First-principles data

r²SCAN+U predicts that Pb<sub>3</sub>W<sub>2</sub>Tc<sub>2</sub>O<sub>13</sub> (space group P1, #1) has a D<sub>calc</sub> of 7.86 g/cc and a formation energy with respect to competing phases of 68 meV/atom.